With PBEsol+DMFT at 600 K with a fixed double counting, paramagnetic, we obtain for the Fe-Ni compound Fe$_{4}$Ni$_{3}$ in I4/mmm a charge gap of the paramagnetic DMFT solution of 0.0 eV, a largest equal-time local moment along one axis in DMFT of 2.56 μ_B and a largest long-time local moment (z component, paramagnetic DMFT) of 2.19 μ_B. Calculations on CuNb$_{2}$S$_{4}$ (copper niobium sulfide) in P3m1 with r²SCAN+rVV10 yield a total magnetic moment per atom of 0.02 Bohr magnetons per atom. With r²SCAN+rVV10, we obtain for the GeI$_{3}$ (0001) surface in R$\bar{3}$ a surface energy γ of 0.10 J m-2. Calculations on RbCu$_{4}$Se$_{3}$ (rubidium copper selenide) in P4/mmm with DFT (r2SCAN) yield a cell volume per atom of 20.2 A^3/atom. With DFT (r2SCAN), we obtain for CaCuP (calcium copper phosphide) in P6$_{3}$/mmc a shear modulus of elasticity of 57 GPa and an elastic modulus of 138 GPa. With DFT (r2SCAN), we obtain for Ba2Rh3Sn5 in Ibam an E$_{f}$ of -0.62 eV atom⁻¹. Calculations on Li$_{2}$Cu$_{2}$ZrSe$_{4}$ (lithium copper zirconium selenide) in I$\bar{4}$2m with DFT (r2SCAN) yield a shear modulus of elasticity of 14 GPa and an elastic modulus of 37 GPa. Calculations on the Mn-Ir-Al compound Mn$_{2}$Ir$_{3}$Al in Cmmm with DFT (r2SCAN) yield a theoretical energy gap of 0.00 eV. With r²SCAN+rVV10, we obtain for Cu$_{2}$ZnSiS$_{4}$ in Pmn2$_{1}$ a total magnetic moment per atom of 0.00 Bohr magnetons per atom. Calculations on the CON$_{6}$ (1 1 0) surface in Pnma with r²SCAN+rVV10 yield a surface energy γ of 0.15 J m-2. With PBEsol+DMFT at 600 K with a fixed double counting, we obtain for W$_{3}$Mn$_{3}$B$_{4}$ (tungsten manganese boride) in Amm2 a relative DMFT spectral weight of the magnetic ions at the poorer gap edge (taken as 0 for no gap or a gap set by a wide band) of 0.00 % and a DMFT lasting moment m averaged over the Mn sites of 1.59 μ_B. With hybrid DFT (HSE06), we obtain for Sr$_{3}$ZnTa$_{2}$O$_{9}$ (strontium zinc tantalum oxide) in P$\bar{3}$m1 a theoretical energy gap of 5.00 eV.